DFT results

Compound & System & Functional & Remark & Activation energy from the adsorbed state [eV] & TS energy vs. separated reactants [eV] & Backward barrier from the adsorbed products [eV] & Energetic span of the reaction path, desorption included (largest rise from any state to a later one) [eV] \\
\hline
α-cristobalite SiO2(101) with 4.9 single silanols per nm² & reaction O-WCl4* + Si2H6 → O-WHCl3* + SiH2(SiH3)Cl (ligand swap with a co-reactant; following O-H* + WCl5 → O-WCl4* + HCl; the grafted W is bonded to one O and one OH of the surface), 1.63 nm² cell & RPBE//r²SCAN+rVV10 & not checked against measurements; the reference surface relaxed to a lower form & 0.58 & 0.81 & 0.46 & 0.81 \\